Computed values

r2SCAN molecular dynamics predicts that the recoil ejection of Al from the surface of uncovered amorphous Al2O3 surface (one trajectory with 19.55 eV imparted along the outward normal to Al lying 1.23 Å below the uppermost atom and held to the surface by 4 Al-O bonds, 1.11 nm² surface cell at 0 K) (remark: a learned potential made the glass) has a magnetic moment from the spin density inside the Al's atomic spheres at a simulation time of 41.75 fs of 0.00 Bohr magnetons, a magnetic moment from the spin density inside the Al's atomic spheres at a simulation time of 49.37 fs of 0.01 Bohr magnetons, a magnetic moment from the spin density inside the Al's atomic spheres at a simulation time of 59.38 fs of 0.01 Bohr magnetons, a magnetic moment from the spin density inside the Al's atomic spheres at a simulation time of 70.33 fs of 0.02 Bohr magnetons and a magnetic moment from the spin density inside the Al's atomic spheres at a simulation time of 80.11 fs of 0.03 Bohr magnetons.